Simulation summary

Formula & Case & Theory & Remark & log10 of the first-order rate constant for molecular desorption in s⁻¹ at 150 °C \\
\hline
clean TiN(100) surface & tricarbonyl(cycloheptatriene)molybdenum adsorbed on a full inhibitor layer of trimethoxy(propyl)silane (bound by Si(nPr)(OMe)3 → SiC5H13O2* + CH3O*; 1.7 per nm²), simulation cell cross-section 1.78 nm² & transition-state theory on rev-vdW-DF2//r²SCAN+rVV10 & not checked against measurements; with estimated vibrations & 12.6 \\